Calculated properties

film of I41/amd ThCl4 (001) on Fd-3m Si (100); r2SCAN+rVV10; shortest film–substrate distance 2.19 Å; interface dipole barrier -0.175 eV